- α-cristobalite SiO2(101) with 4.9 single silanols per nm², band of the skeletal bend at CH bonded to two C and Hf (the lower in wavenumber of 2 such; 4 modes per cell) at the reacting site after the step O-H* + HfCp2Me2 → O-Hf(C5H5)2Me* + CH4, 1.6 nm² cell: r²SCAN+rVV10 (remark: such values missed their lab check in r2SCAN+rVV10; the product may have lower forms) position of the band's lowest-lying mode in the harmonic approximation 624 cm⁻¹, upper end of the band's harmonic frequency range 631 cm⁻¹
- clean Si(001)-(2×1) surface, band of the bend of SiH bonded to B, two Si and Sn (2 modes per cell) at the reacting site after the step BH3(g) → BH2* + H* (at the two atoms of one dimer (bare Si and bare Sn)), slab model with a cell area of 2.4 nm²: r²SCAN+rVV10 (remark: the product may have lower forms) position of the band's lowest-lying mode in the harmonic approximation 581 cm⁻¹, upper end of the band's harmonic frequency range 614 cm⁻¹